Calculated properties

alpha-Al$_{2}$O$_{3}$ (space group R$\bar{3}$c), Si-vacancy pair (Si$_\text{Al}$–V$_\text{Al}$), charge +1, spin 3/2, about C3 symmetry, nucleus: Al with 6 O at 1.85 to 1.96 Å, 4.0 Å from the atom with the most spin, mean of 3 alike; PBEsol on HSE06 geometries (remark: the ground state is unsure; the isotropic part lacks core polarization); ²⁷Al Fermi contact coupling A$_{iso}$: 1.28 MHz; ²⁷Al anisotropic hyperfine constant b (A∥ = a + 2b): 0.75 MHz
w-AlN, C-H pair (C$_\text{N}$–H$_\text{i}$), charge -1, spin 1/2, about Cs symmetry, nucleus: Al with 1 H at 1.80 Å, 3 N at 1.92 Å and 1 C at 1.96 Å, 1.8 Å from the atom with the most spin; hybrid DFT (HSE06) (remark: this charge is never the stable one; the isotropic part lacks core polarization); ²⁷Al Fermi contact coupling A$_{iso}$: 12.0 MHz; ²⁷Al anisotropic hyperfine constant b (A∥ = a + 2b): 3.05 MHz
diamond cubic Si (space group Fd-3m), Al on Si's site next to Ga on Si's site, charge -1, spin 1/2, about C3v symmetry, nucleus: Al with 3 Si at 2.41 Å and 1 Ga at 2.60 Å, part of the defect, 2.6 Å from the atom with the most spin; hybrid DFT (HSE06) (remark: the isotropic part lacks core polarization); ²⁷Al Fermi contact coupling A$_{iso}$: 53.0 MHz; ²⁷Al anisotropic hyperfine constant b (A∥ = a + 2b): 30.8 MHz
alpha-quartz SiO$_{2}$ (space group P3$_{2}$21), Al-F pair (Al$_\text{Si}$–F$_\text{O}$), charge -1, spin 1/2, about C1 symmetry, nucleus: Al with 3 O at 1.71 to 1.73 Å and 1 F at 1.76 Å, part of the defect, 2.97 Å from the atom with the most spin; DD-PBE0 on HSE06 geometries (remark: this charge is never the stable one; the isotropic part lacks core polarization); ²⁷Al Fermi contact coupling A$_{iso}$: 3.35 MHz; ²⁷Al anisotropic hyperfine constant b (A∥ = a + 2b): 2.43 MHz